{"formula": "rhombohedral C5MoNb2Ta2", "sg": "R-3m, No. 166", "xc": "AM05", "density of states within about 0.2 eV of the Fermi level [states/eV per atom]": 0.397}
{"formula": "CeFeSi", "sg": "P4/nmm", "xc": "DFT-PBE", "remark": "doubtful", "density of states within about 0.2 eV of the Fermi level [states/eV per atom]": 1.254, "spin polarisation near the Fermi level [%]": -6.63}
{"formula": "orthorhombic CuNi2Sn", "sg": "Pmm2, No. 25", "xc": "DFT-PBEsol", "density of states within about 0.2 eV of the Fermi level [states/eV per atom]": 0.569}
{"formula": "hexagonal N2TaZr", "sg": "P-6m2, No. 187", "xc": "DFT-PBEsol", "density of states within about 0.2 eV of the Fermi level [states/eV per atom]": 0.352, "mean Fermi velocity [10⁵ m/s]": 4.631}
{"formula": "monoclinic NiRu2", "sg": "C2/m, No. 12", "case": "-1% biaxial strain in the (001) plane", "xc": "DFT-PBE", "density of states within about 0.2 eV of the Fermi level [states/eV per atom]": 1.163}
{"formula": "tetragonal C3ScZr2", "sg": "I4/mmm, No. 139", "case": "+4.5% biaxial strain in the (110) plane", "xc": "BLYP", "density of states within about 0.2 eV of the Fermi level [states/eV per atom]": 0.370, "energy relative to the unstrained cell [meV/atom]": 57.45, "mean in-plane stress, positive in tension [GPa]": 13.73}
{"formula": "orthorhombic NbO3Sr", "sg": "Imma, No. 74", "xc": "DFT-r2SCAN", "density of states within about 0.2 eV of the Fermi level [states/eV per atom]": 0.261}
{"formula": "hexagonal O4TaW", "sg": "P-6m2, No. 187", "case": "+1.5% biaxial strain in the (0001) plane", "xc": "r2SCAN+SOC", "density of states within about 0.2 eV of the Fermi level [states/eV per atom]": 0.469}
{"formula": "trigonal Al2CuIr", "sg": "P3m1, No. 156", "case": "on the lattice of NiCuAl2", "xc": "DFT-PBE", "density of states within about 0.2 eV of the Fermi level [states/eV per atom]": 0.384, "mean Fermi velocity [10⁵ m/s]": 6.691}
{"formula": "Sc4Fe2InAl", "sg": "Pmmm", "case": "+1.2% biaxial strain in the (010) plane", "xc": "DFT-PBE", "density of states within about 0.2 eV of the Fermi level [states/eV per atom]": 0.386, "energy relative to the unstrained cell [meV/atom]": 2.761, "mean in-plane stress, positive in tension [GPa]": 2.011}
{"formula": "PtNiGeSi", "sg": "Pmn21", "case": "on the lattice of PtPdGeSi", "xc": "DFT-r2SCAN", "density of states within about 0.2 eV of the Fermi level [states/eV per atom]": 0.305}
{"formula": "NbWSe4", "sg": "P-6m2", "case": "-3% uniaxial strain along [1-100]", "xc": "GFN1-xTB (tight binding)", "density of states within about 0.2 eV of the Fermi level [states/eV per atom]": 0.758, "energy relative to the unstrained cell [meV/atom]": 5.699, "uniaxial stress, positive in tension [GPa]": -3.358}